Computed values

compound, system, theory, remark, result
two-atom system of uncharged Be and Cd in free space, "most stable electronic state found, E = 0 for the dissociated atoms", scalar-relativistic CCSD(T), not checked against measurements, pair interaction energy at an interatomic distance of 1 Å 39.37 eV; pair interaction energy at an interatomic distance of 1.1 Å 26.56 eV; pair interaction energy at an interatomic distance of 1.2 Å 18.46 eV; pair interaction energy at an interatomic distance of 1.3 Å 13.13 eV; pair interaction energy at an interatomic distance of 1.4 Å 9.501 eV; pair interaction energy at an interatomic distance of 1.5 Å 6.980 eV
zinc blende Si₀.₅Ge₀.₅, "germanium–silicon divacancy, an ordered alloy, charge -1, spin 1/2, about C1 symmetry, nucleus: Si with 4 Ge at 2.39 to 2.43 Å, 5.88 Å from the atom with the most spin", r2SCAN on HSE06 geometries, the ground state is unsure; sensitive to the k-mesh; the isotropic part lacks core polarization, ²⁹Si Fermi contact term -29.4 MHz; ²⁹Si dipolar hyperfine coupling T (A∥ = a_iso + 2T) -6.14 MHz
"TiO₂:Al (rutile, 2 Al_Ti + 1 V_O in 16 f.u.)", "epitaxial (101) film at 50% of the coherent strain on SnO₂, lowest in energy of the configurations tested, P1, referred to ideal rutile axes", r2SCAN+rVV10, not checked against measurements; the rutile cell can't hold a distortion that may lower it; for one orientation of the dopants; undoped rutile TiO2 comes out much too soft; includes local shifts around the defects, polar displacement parallel to a averaged over titanium sites 0.015 angstrom; average polar displacement of Ti along b 0.022 angstrom; average polar shift of Ti in the c direction 0.044 angstrom
aqueous half-reaction [MoO2Cl2(OH)]²⁻ + H2O + H⁺ + e⁻ ⇌ [MoCl2(OH)4]²⁻, -, ωB97M-V/C-PCM//B3LYP-D4 with no outer waters, the same calculation in ωB97M-V/SMD missed its lab check, standard redox potential (vs. SHE) -0.14 V
loss of one CH₃CH(CH₂)CH₃ ligand from Ru(CH₃CH(CH₂)CH₃)Cl(CO)₃* to form RuCl(CO)₃* and CH₃CH(CH₂)CH₃* on aluminum-terminated RuAl(100), -, rev-vdW-DF2, this method puts whole depositions too far uphill, ΔrE for separately adsorbed species -0.83 eV
"Ge(001)-(2×1):H surface, apart from the reacting sites", "reaction Cl* + H* → HCl(g) (recombinative desorption) with one atom from each of two neighbouring top atoms that aren't dimerised (GeH-Cl and GeH-H), lateral cell area of 2.56 nm²", RPBE//r2SCAN+rVV10, r2SCAN+rVV10 missed its lab check on barriers; a lower path may exist, barrier height 1.68 eV; reverse barrier height with respect to the products in their adsorbed state 1.49 eV
clean NiAl(110) surface, "surface Al atom (bonded to 6 Ni and 2 Al, and to O of the adsorbate; 0.2 Å above the adsorbate-free surface's top heavy atom) beside intact adsorbed EtOH, adsorbate coverage of 1.08 per nm²", RPBE ΔSCF on r2SCAN+rVV10 geometries, "its lab check passed, but had no case like this", Al 2p3/2 core-level shift with respect to the substrate line 0.43 eV
Ta_Mo–H_ad complex in free-standing monolayer 2H-MoS₂, -, HSE, -, stable charge state at midgap Fermi level 0.00 e; only thermodynamically stable charge state 0.00 e
"HCN adsorbate on NiSi₂(111), Si-terminated", -, rev-vdW-DF2, -, ΔZPVE on adsorption 0.07 eV; net charge of the adsorbed species by Bader analysis -1.26 e; ΔΦ (after minus before adsorption) at one adsorbate per 1.15 nm² 0.03 eV; maximum harmonic vibrational wavenumber of the adsorbate 2917 cm⁻¹
polar orthorhombic zirconia, cobalt in an interstitial position, DD-RSH-CAM, a lower state may be missing; less sure for a partly filled d or f shell; a charge may not be stable; the carriers may be the host's own; this method missed its lab check, (3+/4+) CTL above the VBM 0.25 eV; (3+/4+) CTL below the CBM 6.22 eV
gaseous GeCl3(NHtBu), name: (tert-butylamino)trichlorogermane, r2SCAN-D4//ωB97X-D3(BJ), not checked against measurements; the ion is at best metastable, adiabatic ionization energy 8.51 eV
niobium at the [11̄0] tilt Σ3 (112) symmetric coincidence-site-lattice grain boundary in BCC Mo, Γ = 1/0.73 atoms/nm², RPBE, the same calculation in r2SCAN missed its lab check, "solute binding energy at the most stable site relative to a substitutional site in bulk Mo, negative if bound 0.04 eV"
"OH-terminated m-HfO₂(1̄11) (terminal OH: 2.3 nm⁻², bridging OH: 2.3 nm⁻²)", "N atom (in C4H11HfN2; bonded to 2 C and Hf, and to Hf of the surface; N-C 1.47 to 1.48 Å, N-Hf 2.16 Å, N-surface Hf 2.55 Å) of the adsorbed product of the step O-Hf(NMe2)3* → O-Hf(NMe2)(NMeCH2)* + HNMe2 (earlier: Hf(NMe2)4 binds at O-H and loses NMe2 as HNMe2), adsorbate coverage of 0.76 per nm²", PBEsol ΔSCF on r2SCAN+rVV10 geometries, not checked against measurements; the product may have lower forms, N 1s binding energy shift relative to N bonded to 2 C and one Hf in gas-phase TDMAH 0.36 eV
gaseous SeMe(SH), name: methyl(sulfanyl)selenium, r2SCAN-D4//ωB97X-D3(BJ), not checked against measurements, first vertical ionization energy 8.78 eV; adiabatic ionization energy 8.09 eV; electron affinity (adiabatic) 0.79 eV; anion vertical detachment energy 1.98 eV
α-cristobalite SiO₂(101) surface with 4.9 single silanols/nm², "etch step (*O)3SiF + CH3F(g) → (*O)2SiF2 + *OCH3 (CH3F breaking the Si-O back bond), 1.63 nm² slab model", HSE06-D3(BJ)//r2SCAN+rVV10 with a ωB97M-V cluster correction, r2SCAN+rVV10 missed its lab check on barriers, E_act (adsorbed reactants → TS) 2.94 eV; energy of the transition state with respect to the infinitely separated reactants 2.53 eV; ΔE‡_rev 2.30 eV
monoclinic (P21/c) Hf₀.₅Zr₀.₅O₂ with Y on 12.5% and Ti on 6.25% of cation sites and compensating vacancies on 3.12% of O sites, "cell and ions relaxed to zero stress, single Hf₁₃Zr₁₃Y₄Ti₂O₆₂ SQS cell", r2SCAN+rVV10, not checked against measurements, E − E_Pca2_1 -15.5 meV per formula unit
two-atom system of uncharged Ge and La in free space, "vs. Ecm, classical scattering on the repulsive part of V(r), lowest state found", scalar-relativistic MP2, "not checked against measurements; less sure, as one determinant describes the pair poorly", momentum-transfer cross section at 100 eV 5.08 Å²; momentum-transfer cross section at 300 eV 3.12 Å²; momentum-transfer cross section at 1000 eV 1.72 Å²; momentum-transfer cross section at 3000 eV 0.903 Å²
Al(111) + 1.2 S/nm² (adsorbed on the bare surface), A = 0.83 nm² per surface cell, r2SCAN+rVV10, from a provisional projection, average S-Al ICOHP for added S at an fcc hollow site bonded to 3 Al -4.36 eV; ICOBI_avg(S–Al) for fcc-hollow S adatoms each bound to 3 Al 0.63
tetragonal (P42/nmc) HfO2 with Y on 6.25% of the cation sites and Ta on 6.25% of the cation sites, "clamped to the polar phase's (001) plane at -2% biaxial strain, in its own lowest orientation, one quasi-random Hf28Y2Ta2O64 cell", GGA-PBEsol, "the same calculation in r2SCAN+rVV10 missed its lab check; the tetragonal cell is distorted, and is tetragonal only on average", "mean strain-clamped static permittivity, electronic plus ionic 30.7; static εzz at fixed strain (z along both the film normal and the fourfold axis) 19.9; lowest principal low-frequency permittivity at constant strain, electronic plus ionic 19.8; median principal value of the static relative permittivity tensor, constant strain 32.9; highest principal static relative permittivity at constant strain 39.3"
SiO₂/Si(110), Si atom (bonded to 4 O at 1.58 to 1.74 Å; 2.3 Å from the defect's centre; 3.3 Å into the amorphous SiO2 from the interface) at interstitial H (charge +1; 4.3 Å into the amorphous SiO2 from the interface) in a stack, PBEsol ΔSCF on HSE06 geometries, atoms' shifts narrowly missed their lab check; one small model of the interface; the frozen core made Si's shifts 12% too large in test molecules, Si 2p CLS vs. the same atom with the defect absent 1.44 eV; contribution of initial-state effects to the silicon 2p XPS shift compared with the same atom without the defect 1.48 eV; final-state term of ΔEB(Si 2p) relative to the same atom in the defect-free model -0.04 eV
Ag_4 on Si(100)-(2×1) fully terminated by H at one H per dimer atom, prior to any reaction with the substrate, HSE06+D3(BJ)//r2SCAN+rVV10, the same calculation in r2SCAN+rVV10 missed its lab check; rests on an intact structure that is metastable against reacting with the surface; the flat form isn't level, energy of the heaped or upright form less the flat-lying form 0.07 eV
"scandium-doped wurtzite AlN, 50% of cation sites, column-ordered along the c direction", "zero stress, Al₂₄Sc₂₄N₄₈ supercell, lowest-energy unconstrained polarization switching path found for 48 formula units", GGA-PBEsol, not checked against measurements, "energy barrier to polarisation reversal, ΔEb 11.6 meV per formula unit"
CHCHC* dissociation to CCHC* + H* on N/Rh(111) with 4.0 N atoms/nm², lateral cell area: 1.01 nm², harmonic transition-state theory on optB88-vdW//rev-vdW-DF2, "the same calculation in rev-vdW-DF2 missed its lab check on clean surfaces' barriers; the layer rearranges into a higher form than its reference, and a lower one may exist", log10 of the rate constant of the forward reaction in s⁻¹ at 200 °C 4.0; log10 of the rate constant of the forward reaction in s⁻¹ at 300 °C 5.6; log10 of the rate constant of the forward reaction in s⁻¹ at 400 °C 6.7; log10 of the backward rate constant in site⁻¹ s⁻¹ at 300 °C and unit coverages 10.0
RuCp2 adsorbed on bare β-Mo2N(001), "coverage 0.69 per nm², intact", r2SCAN+rVV10, "partly dissociated, with a bond stretched by over 18%; the surface is metastable, as it has a lower form; a bond of the surface opens", largest Δd(C-C) on adsorption 0.062 angstrom